At the MS2 level, cubic Rh2Sm (space group Fd-3m) (remark: 4f moments left out) shows a magnetic moment per atom of 0.00 μ_B/atom. Measurements on it find a saturation moment per atom of 0.177 μB (cubic Laves). At the BEEF-vdW level, Rh2VSn (space group I4/mmm) (remark: in its own antiferromagnetic order) shows a magnetic moment per atom of 0.00 μ_B/atom. According to vdW-DF-cx, B19 TiPt (space group Pmma) has a magnetic moment per atom of 0.00 μ_B/atom. According to PBE, CdI2-type nickel ditelluride has a magnetic moment per atom of 0.00 μ_B/atom.